Simulation summary

zinc orthosilicate-II, [110]–[001] shear strain: +4.5% / PBE / energy difference ΔE with respect to the unstrained lattice 4.974 meV/atom / σ_shear 2.981 GPa
Sn4S5Se3 (Cm) / GLLB-SC / average electron effective mass 0.38 m0
lithium indate (Cmmm) / PBEsol (remark: without LO-TO splitting) / highest-frequency Γ mode without LO–TO splitting 563 cm^-1
CoZnO2 (P3m1) / SCAN / magnetic moment 0.75 μB/atom
MgNiV4O8 (Cc) / PBE+U / volume per atom 11.2 Å3/atom
titanium orthosilicate (C2) / MACE-MPA-0 (machine-learned potential) / Hill-averaged shear modulus G_H 21.43 GPa / E_VRH 51.53 GPa / Hill-averaged Poisson ratio 0.203 / polycrystalline P-wave velocity 5.208 km/s / polycrystalline shear wave velocity 3.180 km/s / Θ_D (elastic) 396.9 K
thallous bromide (F-43m), at the lattice parameters of TlCl / GW (G0W0 from PBE) / theoretical smallest valence-to-conduction band gap at the same k-point 4.518 eV [experiment: unstrained TlBr (Pm-3m): smallest direct gap 3.02 eV]
PbO, sheet, -1.5% uniaxial strain in its plane, at right angles to a shortest lattice vector / rSCAN / theoretical smallest valence-to-conduction band gap at the same k-point 2.881 eV
FePtSb (P-62m), at 2 GPa / PBE / volume per atom 16.8 Å3/atom
Rb2Ge2Cl3I3 (Pmmm) / PET-OMat-S (machine-learned potential) / enthalpy of formation -1.15 eV per atom
Pb4SSe2Te (Pm) / r²SCAN (remark: doubtful) / reciprocal of the direction-averaged inverse hole effective mass 0.232 m0
zirconium silicon sulfide (P4/nmm), (001) in-plane biaxial strain of -1.2% / PBEsol / (001) out-of-plane strain 0.790 %
InGaPSb (P3m1) / PET-OMAD-S (machine-learned potential) / volume per atom 26.9 Å3/atom
W2ZrTiN4 (Pmm2) / PBEsol / enthalpy of formation -1.01 eV per atom
MgZnO2 (P4/mmm), (001) in-plane biaxial strain of -0.75% / PET-OMAD-S (machine-learned potential) / energy difference ΔE with respect to the unstrained lattice 1.091 meV/atom / average in-plane stress (σ_xx + σ_yy)/2 (tensile > 0) -2.391 GPa
Pt2GeSi (Pmma) / PBE / DOS near E_F (about ±0.2 eV) 0.185 states/eV per atom
γ-titanium monohydride (P4_2/mmc) / WC / DOS near E_F (about ±0.2 eV) 0.595 states/eV per atom / average Fermi velocity 2.406 10⁵ m/s
Pb2Si6CGe7 (P3m1) / vdW-DF-cx / DOS near E_F (about ±0.4 eV) 0.210 states/eV per atom
Pb3ZrTi2O9 (Pmm2), (100) in-plane biaxial strain of -1% / r²SCAN / unit cell dimension a 4.009 Å / unit cell dimension b 11.71 Å / c lattice constant 4.278 Å / density ρ 7.874 g/cc / mean nearest-neighbour (NN) spacing 2.022 Å / shortest Pb nearest-neighbour distance 2.477 Å
SnSi4CGe4 (R3m), at a pressure of 9 GPa / GFN1-xTB (tight binding) / DOS near E_F (about ±0.2 eV) 0.139 states/eV per atom
ScTaO4 (P21) / PBEsol / volume per atom 10.8 Å3/atom
Ru2Co (P-3m1), on the lattice of Ru2Pt / PBEsol / ρ_0λ averaged over transport directions 6.324 10⁻¹⁶ Ω m² / basal-plane ρλ 5.732 10⁻¹⁶ Ω m² / ρ × λ parallel to the c axis 7.969 10⁻¹⁶ Ω m²
B3 aluminium phosphide, (001) in-plane biaxial strain of +0.8% / LDA / reciprocal of the direction-averaged inverse hole effective mass 0.393 m0
RuRh (C2/m), (100) in-plane biaxial strain of +1.6% / PET-MAD-S 1.6 (machine-learned potential) / volume per atom 13.9 Å3/atom
half-Heusler HfPdSn (F-43m) / PBE / lowest optical-branch frequency at the BZ center (negative for an imaginary mode) 145.6 cm^-1
Hg4SeTe2S (Pm), Pm order with 46% unlike pairs / PBE+D3 / theoretical electronic band gap 0.00 eV
TmCo9Si4 (I4/mcm) / PBE / volume per atom 12.0 Å3/atom
LiAu2H6 (P321) / PBEsol / density ρ 8.233 g/cc / mean nearest-neighbour (NN) spacing 1.823 Å / unit cell dimension a 4.655 Å / c lattice constant 4.374 Å / mean Au-site bond distance (CN = 6) 1.806 Å
W2MnB2 (Pbam) / PBE / unit cell dimension a 5.783 Å / unit cell dimension b 5.806 Å / c lattice constant 3.182 Å
SbTaP2I2 (P-6m2), at a pressure of 1 GPa / PBE+D3(BJ) / volume per atom 25.8 Å3/atom
TaTeSe, two-dimensional (2D) nanosheet, uniaxially strained in-plane by +2.4%, normal to a shortest lattice vector, remaining dimensions unchanged / r²SCAN / DOS near E_F (about ±0.2 eV) 0.852 states/eV per atom / energy difference ΔE with respect to the unstrained lattice 5.675 meV/atom / 2D uniaxial stress σ (positive in tension) 2.123 N/m
Co4InTl (P-6m2) / LDA / DOS near E_F (about ±0.2 eV) 1.812 states/eV per atom / spin polarization near E_F -66.90 % / highest spin moment of any atom 1.291 Bohr magnetons